First-principles data

With r2SCAN meta-GGA, we obtain for Na$_2$BaCd$_2$Sn$_2$ in R$\bar{3}$m, No. 166 a heat of formation of -0.5 eV/atom. Calculations on Tl2Zn3RuF12 in R-3m with r2SCAN meta-GGA yield a heat of formation of -2.3 eV/atom. With r2SCAN+rVV10, we obtain for YHI in R$\bar{3}$m, No. 166 a heat of formation of -1.2 eV/atom. With r2SCAN+rVV10, we obtain for La$_4$Sb$_2$AsTe in P2/m, No. 10 a heat of formation of -1.7 eV/atom.